Computed values

rhombohedral Co3Ir2Si10 (No. 166) by PET-OMat-S (machine-learned potential) => enthalpy of formation -0.4 eV atom⁻¹
Mo3Al5 (P4/mmm) by LDA => enthalpy of formation -0.1 eV atom⁻¹
hexagonal GeHScSr (No. 187) by PBE => enthalpy of formation -0.6 eV atom⁻¹
trigonal CFe6Sn2Ti3 (No. 164) by PET-OMat-S (machine-learned potential) => enthalpy of formation 0.0 eV atom⁻¹
orthorhombic C2Sn3 (No. 44) by SevenNet-0 (machine-learned potential) (remark: doubtful: it includes the strain energy of another functional's geometry) => enthalpy of formation 0.9 eV atom⁻¹
trigonal Al3B2InN6 (No. 156) by PET-MAD-S 1.6 (machine-learned potential) => enthalpy of formation -0.9 eV atom⁻¹
hexagonal AlCu4Si (No. 187) by LDA (remark: doubtful: it includes the strain energy of another functional's geometry) => enthalpy of formation 0.0 eV atom⁻¹
Re11MnSi4 (Amm2) by PBE => enthalpy of formation -0.1 eV atom⁻¹